DFT results

* Cs$_2$AgCuBrCl$_5$ [Fmm2, orthorhombic]: HSE06 (remark: doubtful: it includes the strain energy of another functional's geometry) ΔE$_{mix}$ vs. I4/mmm Cs$_2$AgCuBr$_6$ and I4/mmm Cs$_2$AgCuCl$_6$ -3.889 meV atom⁻¹